Computed values

[r2SCAN+U] NaCaUBr6 (P-31c, No. 163): energy offset ΔE to the next same-spin valence band = 0.00 eV, energy separation between the spin-up and spin-down valence-band maxima = 2.27 eV
[HSE06] MnTaMoO6 (P42nm, No. 102): calculated Eg (direct) = 1.90 eV
[r2SCAN+rVV10] C26H28CdN4O8 (P-1, No. 2): splitting of the top two valence bands = 0.17 eV
[r2SCAN] WFe2Be (Fm-3m, No. 225): W 5d PDOS at EF (states/eV/W atom) = 0.12, Fe 3d PDOS at EF (states/eV/Fe atom) = 0.51